First-principles data

## (010) BaCaZn surface [C2/m, #12], 8.9 Å thin film
HSE06 hybrid DFT results
work function: 2.48 eV

## stannite Cu2HgSnTe4, Bi substituting for Sn (BiSn), substitution level 1/4
GAM results
calculated ε(lowest unoccupied) − ε(highest occupied): 0.000 eV